{"compound": "Ru in bcc Mo at the Σ = 3 symmetric tilt boundary, GB plane (111), rotation axis [1-10]", "system": "solute concentration at the boundary of 1 atom/0.69 nm²", "method": "DFT-r2SCAN", "remark": "not checked against measurements", "ΔE_seg,FS from substitutional bulk Mo, minimum-energy site on either fracture surface, negative if bound [eV]": -0.84}
{"compound": "Ta at the coincidence interface of Mo(110) with Ta-terminated WC-type TaN(0001)", "system": "Γ = 1/1.05 atoms/nm², 15:14 interface supercell, twisted by 0.4°, TaN lattice strained 1.4% and -0.7%", "method": "DFT-r2SCAN", "remark": "not checked against measurements; an idealized interface, with no sites tried inside the TaN; the host has moments that may be an artifact", "E_seg^FS, solute from a bulk substitutional site in Mo to the TaN fracture surface (negative = binding) [eV]": 1.62}
{"compound": "Cl solute atom at a CSL interface of Mo(110) and Ti(0001)", "system": "one impurity atom per 1.05 nm², near-coincidence match of 15:14 surface cells, in-plane rotation 0.4°, misfit accommodated by straining the titanium 1.4% and -0.6%", "method": "DFT-r2SCAN", "remark": "not checked against measurements; an idealized interface, with no sites tried inside the Ti; the partner has distorted; a lower, rearranged form isn't counted; the host has moments that may be an artifact", "E(solute on Ti fracture surface) − E(substitutional solute in bulk Mo) [eV]": -7.05}
{"compound": "W solute atom at a CSL interface of Mo(110) and Ru(0001)", "system": "one impurity atom per 1.05 nm², near-coincidence match of 15:16 surface cells, in-plane rotation 24.7°, misfit accommodated by straining the ruthenium 3% and 0.9%", "method": "DFT-r2SCAN", "remark": "not checked against measurements; an idealized interface, with no sites tried inside the Ru", "ΔE_seg (free surface) for a solute moving from a bulk Mo substitutional site onto the Mo fracture surface, negative if bound [eV]": 0.01}